Simulation summary

crystal	symmetry	case	functional	result
NbScMg2O6	No. 123	-	HSE06	calculated band gap Eg 2.36 eV
CuAl	No. 221	P = 4 GPa	r2SCAN	average DOS within approximately ±0.2 eV of the Fermi level 0.276 states/eV per atom
Al3P2As	No. 156	-0.8% (0001) biaxial strain	r2SCAN	calculated band gap Eg 1.64 eV
In3GaAs3Sb	No. 25	-	MACE-MPA-0 (machine-learned potential)	bulk modulus B 50 GPa
B2 cobalt aluminide	No. 221	-1% (001) biaxial strain	PBE	average DOS within approximately ±0.2 eV of the Fermi level 0.427 states/eV per atom; avg. Fermi velocity vF 2.866 10⁵ m/s; E(ε) − E(0) 2.444 meV per atom; mean in-plane stress σ∥ (positive = tensile) -3.062 GPa
Hf2SrBaO6	No. 123	-1% strain applied along the [010] axis	PBE+D3(BJ)-ATM	conduction-band effective mass 0.48 mₑ
silver antimony sulfide	No. 160	-	r2SCAN	modulus of rigidity (Hill average) 10.31 GPa; E_Hill 29.30 GPa; C11 82.48 GPa; C12 39.21 GPa; C13 49.91 GPa
Al2Ru	No. 139	+1% (001) biaxial strain	MACE-MPA-0 (machine-learned potential)	E(ε) − E(0) 2.667 meV per atom; mean in-plane stress σ∥ (positive = tensile) 3.038 GPa